With hybrid DFT (HSE06), we obtain for neutral v_Mg in ordered Mg0.25Cd0.25Zn0.5O (space group P-42m) (supercell of 32 atoms) a computed largest gap near EF of 1.622 eV, a computed ε(lowest unoccupied) − ε(highest occupied) of 0.426 eV, a total magnetic moment per cell of 2 Bohr magnetons and a largest on-site spin moment of 0.409 Bohr magnetons.
With PET-OMat-S (machine-learned potential), we obtain for a neutral C vacancy (next to 2 Hf and 4 Ti) in Ti3Hf2C2N3 (space group Imm2) (50-atom cell, from the pure elements) an E_form of 1.39 eV.
Calculations on Te_Sb (site 3 of 3) in Ga6AlAsSb6 (space group Imm2) (site fraction 1/12) with hybrid DFT (HSE06) yield a computed largest gap near EF of 0.563 eV and a computed ε(lowest unoccupied) − ε(highest occupied) of 0.000 eV.
With hybrid DFT (HSE06), we obtain for a slab model of the (010) surface of W2Ga2Al7 (~12 Å thick, indexed on the ordered crystal's axes, outermost Ga replaced by Pb) a computed band gap Eg of 0.00 eV.
Calculations on Sc5HfN4 (space group C2/m) with DFT (r2SCAN) yield an average volume per atom of 14.0 Å3/atom.
With DFT (r2SCAN), we obtain for the (010) face of In3Al2N3P2 (space group Cm) (t_film = 5.4 Å) an avg. NN distance rNN of 2.047 Å, a film thickness measured between the outermost atomic centers of 4.466 Å and a shortest nearest-neighbor distance of 1.797 Å.
With r²SCAN+SOC, we obtain for the (110) surface of SrAu2Ge2 (space group P4/nmm) (4.4 Å film) a workfunction of 3.34 eV.
Calculations on a sheet of GeSeTe (space group P3m1) (3 layers) with r²SCAN+D3(BJ) yield an avg. NN distance rNN of 2.652 Å, a z_max − z_min of the atomic positions of 16.41 Å and an average layer spacing d_avg of 6.569 Å.
Calculations on NbCoP (space group P-62m) with PBEsol+DMFT yield a maximum long-time d-shell magnetic moment in the paramagnetic phase of 0.138 Bohr magnetons, a largest equal-time local magnetic moment of any d shell of 1.726 Bohr magnetons and a quasiparticle mass renormalisation of 1.237.
With PET-OMat-S (machine-learned potential), we obtain for Al substituting for Ga (site 1 of 4) in InGa4NAs4 (space group R3m) (1 in 16) an energy of substitution of -0.30 eV.
Calculations on neutral v_Ga (site 4 of 6) in Ga6N3P2As (space group Pm) (pure-element reservoirs, 24-atom supercell) with r²SCAN+D3(BJ) yield an E_form of 3.36 eV.
Calculations on a neutral Si vacancy (9-fold site) in TaReSi (space group P31m) (27-atom cell, from the pure elements) with hybrid DFT (HSE06) (remark: doubtful: it includes the strain energy of another functional's geometry) yield an E_form of 1.33 eV.
With rev-vdW-DF2, we obtain for the (110) face of W5As4 (space group I4/m) (t_film = 6.8 Å) a mean density of states in a window of roughly ±0.2 eV centred on EF of 0.707 states/eV per atom.
With DFT (PBEsol), we obtain for neutral Va_N in Sc2VInN (space group P4/mmm) (supercell of 30 atoms) a mean density of states in a window of roughly ±0.4 eV centred on EF of 0.675 states/eV per atom, a near-EF spin polarization of -17.10 %, a total magnetic moment per cell of 8.061 Bohr magnetons and a largest on-site spin moment of 1.306 Bohr magnetons.
With MS-PBEl, we obtain for the (11-20) face of BaCa6 (space group R-3) (t_film = 8.2 Å) a mean density of states in a window of roughly ±0.2 eV centred on EF of 1.426 states/eV per atom.
Calculations on the (0001) face of Fe3As (space group P6_3/mmc) (t_film = 6.3 Å) with MACE-MPA-0 (machine-learned potential) yield a surface energy of 1.11 J/m².